crystal; space group; case; theory; remark; result
YAgAl₄Ge₂; R3̄m; (101̄0) surface, 6.1-Å-thick slab; DFT (PBEsol); -; density of states N(E) averaged over approximately E_F ± 0.2 eV 0.478 states/eV per atom
Ti₃In; Fm3̄m; (110) surface, 6.9-Å-thick slab; hybrid DFT (HSE06); -; "density of states N(E) averaged over approximately E_F ± 0.2 eV 0.478 states/eV per atom; degree of spin polarisation around E_F -2.74 %"
IrNi; R3̄m; -; DFT (r2SCAN); -; "density of states N(E) averaged over approximately E_F ± 0.2 eV 1.330 states/eV per atom; Fermi-surface average of v_F 3.936 10⁵ m/s"
HfPdCu; I4mm; (110) surface, 9.5-Å-thick slab; AM05; -; density of states N(E) averaged over approximately E_F ± 0.2 eV 0.500 states/eV per atom
Ta3W2Mo; P2/m; (100) surface, 5.6 Å film; DFT (r2SCAN); -; density of states N(E) averaged over approximately E_F ± 0.2 eV 0.911 states/eV per atom
ScZrZn₃; Cmcm; -; DFT (PBEsol); -; "density of states N(E) averaged over approximately E_F ± 0.2 eV 0.868 states/eV per atom; Hill shear modulus 49.06 GPa; VRH-averaged elastic modulus E 126.1 GPa; Hill-averaged Poisson ratio 0.285; speed of sound (longitudinal, polycrystalline) 5.066 km/s; isotropic aggregate V_S 2.776 km/s"
YScCu; I4mm; (110) surface, 7.0 Å film; DFT (r2SCAN); -; density of states N(E) averaged over approximately E_F ± 0.2 eV 1.429 states/eV per atom
MnNiN2; I-42d; (110) surface, 6.0 Å film; r²SCAN+rVV10; -; density of states N(E) averaged over approximately E_F ± 0.2 eV 0.538 states/eV per atom
Zr₂IrZn; P2₁/m; (001) surface, 12.2-Å-thick slab; DFT (r2SCAN); -; density of states N(E) averaged over approximately E_F ± 0.2 eV 0.698 states/eV per atom
Zr₃Ga₅; Cmcm; (110) surface, 11.0-Å-thick slab; DFT (r2SCAN); -; density of states N(E) averaged over approximately E_F ± 0.2 eV 0.560 states/eV per atom
Ca₃FeN₃; Cmcm; (001) surface, 5.0-Å-thick slab; DFT (r2SCAN); -; "density of states N(E) averaged over approximately E_F ± 0.2 eV 0.193 states/eV per atom; degree of spin polarisation around E_F 100 %; highest spin magnetic moment among all atomic sites 2.134 μB"
CuAuSn; F-43m; (110) surface, 6.4 Å film; TM; doubtful; density of states N(E) averaged over approximately E_F ± 0.2 eV 0.372 states/eV per atom
Y₂RhAl₄Ge₂; I4/mmm; (100) surface, 4.2-Å-thick slab; WC; -; density of states N(E) averaged over approximately E_F ± 0.2 eV 0.436 states/eV per atom
TiIrCoAl; P4mm; -; hybrid DFT (HSE06); -; "density of states N(E) averaged over approximately E_F ± 0.2 eV 0.312 states/eV per atom; Fermi-surface average of v_F 4.353 10⁵ m/s"
WMo₉; P4/mmm; (110) surface, 4.4-Å-thick slab; HSE12; doubtful; density of states N(E) averaged over approximately E_F ± 0.2 eV 0.655 states/eV per atom
CaInN; P4/nmm; (100) surface, 10.9-Å-thick slab; r²SCAN+D3(BJ); -; density of states N(E) averaged over approximately E_F ± 0.2 eV 0.145 states/eV per atom